DFT results

Crystal	Method	Remark	Segregation energy from its most stable site in bulk Ru (negative if bound) [eV]
C diffusion along the Σ7 (21-30)[0001] symmetric tilt grain boundary in hcp Ru	r2SCAN meta-GGA	this method missed its lab check	-1.29